{"formula": "Sc2PTe2", "sg": "R-3m", "xc": "rVV10", "remark": "without LO-TO splitting", "highest zone-center phonon [cm-1]": 293}
{"formula": "tetragonal Rb2KMnF6", "sg": "I4/m", "case": "neutral vacant F site (VF) (6-fold site), 30-atom cell", "xc": "DFT-r2SCAN", "largest shift of a host atom [Å]": 0.176}
{"formula": "triclinic V2OF4", "sg": "P-1", "case": "Sn dopant on a vanadium site (Sn_V), 1 in 8", "xc": "DFT-r2SCAN", "net spin moment of the cell [μB]": 13, "largest spin moment on one atom [μB]": 1.878}
{"formula": "monoclinic Ga6PAs5", "sg": "Cm", "xc": "DFT-r2SCAN", "calculated band gap [eV]": 1.2}
{"formula": "Y8CGe3Te4", "sg": "R-3m", "case": "neutral Y interstitial, 32-atom cell, from the pure elements", "xc": "MACE-MPA-0 (machine-learned potential)", "formation energy [eV]": 1.9}
{"formula": "tetragonal MgSO4 (anhydrous magnesium sulfate)", "sg": "I41/amd", "case": "(110) face, 11.6 Å film", "xc": "DFT-r2SCAN", "electron affinity [eV]": 2.2}
{"formula": "Ba2NiF6", "case": "(0001) film, about 9 Å thick (on the ordered crystal's own axes), with Pb for the outermost Ba", "xc": "DFT-r2SCAN", "ionization potential [eV]": 6.1}
{"formula": "In3AlSb4", "sg": "Cm", "case": "Sn substituting for Sb (site 7 of 8), 1 in 16", "xc": "r2SCAN+SOC", "remark": "doubtful: it includes the strain energy of another functional's geometry", "substitution energy [eV]": 0.9}